DFT results

crystal; space group; method; magnetisation μ0M [T]; spin polarization at the Fermi level [%]
NbMnFeGa; F-43m, No. 216; r²SCAN; 1.02; 13
Zr2MnCoIr2Al2; P-4m2, No. 115; r²SCAN; 0.19; 11
Rb2AgCl2F2; I4/mmm, No. 139; r²SCAN; 0.071; -76
CsV3Br12; R3c; r2SCAN+U+rVV10; 0.066; 100